DFT results

intermetallic Ni5Cu (P4/mmm) / EAM (force field) / volume per atom 11.0 Å^3/atom
Rb2ZrClI3Br2 (Cm) / LDA / volume per atom 34.0 Å^3/atom
intermetallic Sr2PtPd (Fm-3m) / TPSS (remark: doubtful) / average band velocity magnitude at E_F 4.494 10⁵ m/s
ordered Si0.5Ge0.5 (Amm2), +3% [100]/[001] shear strain / HSE / minimum optical phonon frequency ω_min at the Γ point (imaginary modes negative) 75.50 cm^-1